With r2SCAN, we obtain for CoHfAs [No. 62] a net magnetization of 0.00 Bohr magnetons per atom.
With r2SCAN, we obtain for TiMo6Mn [I4/mmm] a largest site-resolved magnetic moment of 2.88 μ_B, a net magnetization of 0.14 T, a magnitude of the spin polarization at the Fermi level of 37 % and an energy advantage of parallel spin alignment over the best alternative arrangement of 96 meV per magnetic atom.
Calculations on wurtz-stannite SnCdLi2S4 with HSE06 yield a net magnetization of 0.00 Bohr magnetons per atom.
Calculations on Cu4NaRbP2 [No. 160] with HSE06 yield a calculated energy band gap of 1.74 eV.